DFT results

Rb2CuBr2Cl2 in Cmce, (001) surface, Cl termination above Rb2CuBr2 by r²SCAN+rVV10 → direction-averaged surface stress (tensile positive) 0.1 N/m
YPtAs in P6_3/mmc, (10-10) surface, 0.5 Y (out of 2 Y) termination above Pt (out of PtAs), As (out of PtAs), 1.5 Y (out of 2 Y) and PtAs by r2SCAN → direction-averaged surface stress (tensile positive) -0.7 N/m
NiAs-type TiSb, (0001) surface, half a plane of Sb termination above Ti by r2SCAN → direction-averaged surface stress (tensile positive) 0.9 N/m
GdFe2Si2 in I4/mmm, (101) surface, half a plane of Gd termination above Fe by r2SCAN → direction-averaged surface stress (tensile positive) 0.0 N/m
MgTi4N5 in Immm, (001) surface, ending in half a plane of MgN over TiN by r2SCAN → direction-averaged surface stress (tensile positive) 1.6 N/m
IrIn3 in Pnma, (011) surface, In termination above Ir by r2SCAN → direction-averaged surface stress (tensile positive) 0.7 N/m
DyNiGa2 in Cmcm, (010) surface, Dy termination above 2 Ga by r2SCAN → direction-averaged surface stress (tensile positive) 0.5 N/m
NbPtSi in Pnma, (210) surface, ending in Si over Nb by r2SCAN → direction-averaged surface stress (tensile positive) 3.6 N/m
YbAl2Ge2 in P-3m1, (10-12) surface, Ge termination above Al by r2SCAN → direction-averaged surface stress (tensile positive) 1.8 N/m
Ba2Y2O5 in C2/m, (100) surface, O termination above Ba by r2SCAN → direction-averaged surface stress (tensile positive) 1.8 N/m
ScRu2Al in P4/mmm, (111) surface, ending in ScRu2Al over ScRu2Al by r2SCAN → direction-averaged surface stress (tensile positive) 2.5 N/m
B6C in R-3m, (0001) surface, 3 B termination above C by r2SCAN → direction-averaged surface stress (tensile positive) -0.3 N/m
Rb4P2S6·6H2O in P21/c, (010) surface, ending in RbO over SH2 by r2SCAN → direction-averaged surface stress (tensile positive) 0.2 N/m
SrAu2InAl in P4/nmm, (100) surface, ending in SrAu2InAl over SrAu2InAl by r2SCAN → direction-averaged surface stress (tensile positive) 0.9 N/m
Fe4Al3Ge in P4/mmm, (110) surface, Fe4Al3Ge termination above Fe4Al3Ge by r2SCAN → direction-averaged surface stress (tensile positive) 1.0 N/m
YRh2Ge2 in I4/mmm, (001) surface, half a plane of Y termination above Ge by r2SCAN → direction-averaged surface stress (tensile positive) 0.7 N/m
Tb4Fe3B6 in C2/m, (001) surface, half a plane of Fe termination above 2 Tb by r2SCAN → direction-averaged surface stress (tensile positive) 0.6 N/m
Ruddlesden–Popper NaPrTiO4, (001) surface, Na termination above O by r2SCAN (remark: 4f levels left out) → direction-averaged surface stress (tensile positive) 0.5 N/m
infinite-layer SrCuO2, (001) surface, half a plane of Sr termination above CuO2 by r2SCAN → direction-averaged surface stress (tensile positive) -0.1 N/m
Cu4P3Se4 in P-1, (101) surface, ending in CuSe over P by r2SCAN → direction-averaged surface stress (tensile positive) 0.3 N/m
SrAu3In3 in Pmmn, (001) surface, Au termination above 2 In by r2SCAN → direction-averaged surface stress (tensile positive) 0.8 N/m
ErOs2 in P6_3/mmc, (0001) surface, half a plane of Os termination above Er by r2SCAN → direction-averaged surface stress (tensile positive) 0.8 N/m
SrAg2SiSe4 in I222, (001) surface, ending in Ag over 2 Se by r²SCAN+rVV10 → direction-averaged surface stress (tensile positive) 1.4 N/m
SnP2O3Cl8 in P-1, (100) surface, ending in Cl over Cl and Cl by r²SCAN+rVV10 → direction-averaged surface stress (tensile positive) 0.0 N/m
Rh6Zn5Si in Immm, (001) surface, Zn termination above Rh2Zn by r2SCAN → direction-averaged surface stress (tensile positive) 2.1 N/m
Cu2TiTe3 in C2/m, (010) surface, ending in Cu2TiTe3 over Cu2TiTe3 by r2SCAN → direction-averaged surface stress (tensile positive) 0.0 N/m
UMn2Ge2 in I4/mmm, (103) surface, Mn termination above Ge by r2SCAN → direction-averaged surface stress (tensile positive) 0.2 N/m
Ru2NbIn in Fm-3m, (100) surface, half a plane of Ru termination above NbIn by r2SCAN → direction-averaged surface stress (tensile positive) 1.9 N/m
BaAu2GeSe4 in I222, (001) surface, AuSe2 termination above BaGe by r²SCAN+rVV10 → direction-averaged surface stress (tensile positive) 1.0 N/m
ThCr2Si2-type BaCo2As2 in I4/mmm, (103) surface, Co termination above As by r2SCAN → direction-averaged surface stress (tensile positive) -0.4 N/m
YFe2O4 in R-3m, (10-110) surface, O termination above Fe (out of FeO), O, O (out of FeO), Y, FeO and O by r2SCAN → direction-averaged surface stress (tensile positive) 1.3 N/m
Si(CN2)2 in Pn-3m, (100) surface, half a plane of Si termination above 2 N by r2SCAN → direction-averaged surface stress (tensile positive) -0.1 N/m